Within PET-OMat-S (machine-learned potential), the (11-20) surface of AuCrTe2 (R-3m) (5.9 Å film) is found to have a surface energy of 0.4 J/m².

The (110) surface of RbAuC2 (P4/mmm) (15.8 Å film) was studied in LDA (remark: doubtful: it includes the strain energy of another functional's geometry), where its surface energy equals 0.3 J/m².

Within PBEsol, a (100) slab of ordered Ca₃Ga₀.₅Al₀.₅ (I4/mmm) (film 5.2 angstroms in thickness) is found to have a surface energy of 0.6 J/m².

A (010) slab of Ag₂Cu₇Al₃ (Imm2) (film 16.6 angstroms in thickness) was studied in r2SCAN, where its surface energy equals 1.8 J/m².

Within HISS, a (010) slab of ZrNbNiP (P2₁/m) (film 3.6 angstroms in thickness) (remark: doubtful: it includes the strain energy of another functional's geometry) is found to have a surface energy of 2.4 J/m².

A (100) slab of Ta₄Mn (I4/m) (film 10.8 angstroms in thickness) was studied in PBEsol, where its surface energy equals 3.1 J/m².

Within BEEF-vdW, a (100) slab of LaIr₂In₂ (I4/mmm) (film 8.6 angstroms in thickness) (remark: doubtful: it includes the strain energy of another functional's geometry) is found to have a surface energy of 1.0 J/m².

Within r2SCAN, the (11-20) surface of Mg5Zn (P-6m2) (9.4 Å film) is found to have a surface energy of 0.8 J/m².

Within MACE-MPA-0 (machine-learned potential), the (010) surface of CaMg5Sn6 (C2/m) (14.3 Å film) (remark: doubtful) is found to have a surface energy of 0.5 J/m².

Within r2SCAN, a (112̄0) slab of CaCu₂S₂ (P3̄m1) (film 15.4 angstroms in thickness) is found to have a surface energy of 0.7 J/m².

Within r2SCAN, the (101) surface of La2NiGa10 (I4/mmm) (12.7 Å film) is found to have a surface energy of 0.9 J/m².

A (101̄0) slab of NaGeSb (P6₃mc) (film 3.5 angstroms in thickness) was studied in r2SCAN (remark: doubtful: it includes the strain energy of another functional's geometry), where its surface energy equals 0.4 J/m².

The (11-20) surface of LaAuGe (P-6m2) (6.6 Å film) was studied in HSE06 (remark: doubtful: it includes the strain energy of another functional's geometry), where its surface energy equals 1.2 J/m².

A (100) slab of CaZnAl (Imm2) (film 9.0 angstroms in thickness) was studied in r2SCAN, where its surface energy equals 1.1 J/m².

Within optB88-vdW, a (100) slab of Nb₃Ru (Immm) (film 9.6 angstroms in thickness) (remark: doubtful: it includes the strain energy of another functional's geometry) is found to have a surface energy of 2.8 J/m².

A (100) slab of HfZr₂CN₂ (I4/mmm) (film 9.7 angstroms in thickness) was studied in PBEsol, where its surface energy equals 3.2 J/m².

A (110) slab of MgSc₂Ir (P4/mmm) (film 8.8 angstroms in thickness) was studied in HSE06 (remark: doubtful: it includes the strain energy of another functional's geometry), where its surface energy equals 1.2 J/m².

A (101̄0) slab of SrMgAl₄ (P6/mmm) (film 12.0 angstroms in thickness) was studied in HSEsol (remark: doubtful: it includes the strain energy of another functional's geometry), where its surface energy equals 1.1 J/m².

A (100) slab of IrBiSb (P2₁/c) (film 18.3 angstroms in thickness) was studied in HISS+SOC (remark: doubtful: it includes the strain energy of another functional's geometry), where its surface energy equals 0.9 J/m².

A (010) slab of Y₃Cu₄Zn₂ (C2/m) (film 8.5 angstroms in thickness) was studied in LDA (remark: doubtful: it includes the strain energy of another functional's geometry), where its surface energy equals 1.5 J/m².

Within LDA, a (100) slab of CaAlSi (I4₁md) (film 12.6 angstroms in thickness) (remark: doubtful: it includes the strain energy of another functional's geometry) is found to have a surface energy of 1.1 J/m².

Within r2SCAN, a (010) slab of TiMoAl₂ (Imm2) (film 10.5 angstroms in thickness) is found to have a surface energy of 2.0 J/m².

Within r2SCAN+D3(BJ)+SOC, the (111) surface of Ti6CSb2 (Fm-3m) (4.8 Å film) (remark: doubtful: it includes the strain energy of another functional's geometry) is found to have a surface energy of 1.8 J/m².

Within CHGNet 0.3.0 (machine-learned potential), a (101̄0) slab of Mg₂Tl (P6̄2m) (film 21.1 angstroms in thickness) is found to have a surface energy of 0.2 J/m².

A (010) slab of Sr₂PdO₄ (Pbam) (film 4.9 angstroms in thickness) was studied in MACE-MPA-0+D3(BJ) (machine-learned potential), where its surface energy equals 1.7 J/m².

Within HISS, the (11-20) surface of CsFeGaF6 (P312) (10.8 Å film) (remark: doubtful: it includes the strain energy of another functional's geometry) is found to have a surface energy of 0.3 J/m².

Within SOGGA, the (110) surface of La2IrPd (Fm-3m) (7.6 Å film) (remark: doubtful: it includes the strain energy of another functional's geometry) is found to have a surface energy of 1.0 J/m².

A (100) slab of LaRh₂SbAs (P4/nmm) (film 6.6 angstroms in thickness) was studied in PBEsol, where its surface energy equals 1.3 J/m².

Within PBEsol, a (100) slab of SrPtZn (P4/nmm) (film 8.7 angstroms in thickness) is found to have a surface energy of 0.9 J/m².

Within r2SCAN, the (110) surface of Mn2AlSi (P4/mmm) (8.1 Å film) is found to have a surface energy of 1.0 J/m².

Within PBEsol, a (001) slab of Sc₂CrC₂ (C2/m) (film 5.5 angstroms in thickness) is found to have a surface energy of 2.0 J/m².

The (100) surface of NaSr3Sb2H (Immm) (7.1 Å film) was studied in r2SCAN, where its surface energy equals 1.0 J/m².